First-principles data

We ran optB88-vdW on Ga2SeS (P-6m2) (+2% uniaxial strain along [1-100]) and found that its electron band mass is 0.14 m_e.
When BaSrF4 (P4/mmm) (+2% biaxial strain in the (100) plane, other dimensions held) is calculated with DFT (PBE), the static dielectric constant κ is 10.1.
When Bi2 La1 Nd1 (R-3m) is calculated with PET-OMat-S (machine-learned potential), the C44 is 38.05 GPa, the isotropic Poisson ratio (VRH) is 0.292, the longitudinal sound speed in the polycrystalline material is 3.110 km/s, the polycrystalline shear wave velocity is 1.685 km/s and the Debye temperature from elastic constants is 169.9 K.
We ran PET-OMat-S (machine-learned potential) on Ge1 N4 Si1 Zn2 (Pc) (+0.5% biaxial strain parallel to (100)) and found that its volume is 11.2 Å³ per atom.
When Mg4 N4 Re1 (P-43m) (+3% biaxial strain parallel to (001)) is calculated with LAK, the DOS near EF (about ±0.2 eV) is 0.709 states/eV per atom and the highest spin moment of any atom is 0.000 μ_B.
We ran DFT (PBEsol) on Nb3VO8 (Cmmm) and found that its net magnetization is 0.26 μB/atom.
When TaMo3S5Se3 (P3m1) (+3% biaxial strain in the (0001) plane) is calculated with HSE06 hybrid DFT, the theoretical energy gap is 0.00 eV.
We ran DFT (PBEsol) on CrCl2 (Pnn2) and found that its theoretical energy gap is 0.24 eV.